DFT results

- wurtzite GaN (P63mc), Cd on Ga's site next to Zn on Ga's site, charge -1, spin 1/2, about C1 symmetry, nucleus: Ga with 4 N at 1.92 to 1.96 Å, 3.54 Å from the atom with the most spin: PBEsol on HSE06 geometries ⁶⁹Ga quadrupole coupling constant -8.95 MHz, net spin within the atom's Voronoi cell -0.001 electrons